| Crystal | Space group | Case | Method | Remark | Result |
|---|---|---|---|---|---|
| tetragonal Ni2ErSi2 | I4/mmm | +3% (100) biaxial strain | GGA-PBEsol | doubtful: the cells may be in different spin or electronic states, so their differences needn't come from the stated change | average DOS within approximately ±0.2 eV of the Fermi level 1.480 states/eV per atom; spin polarization near EF -53.23 %; maximum local spin moment 2.576 μB; strain energy 6.129 meV/atom |
| orthorhombic WNbO4 | Cmmm | +0.75% strain applied along the [100] axis | GGA-PBEsol | - | maximum distance from W to its first-shell neighbors 2.035 Å; ⟨ε⊥⟩ -0.125 % |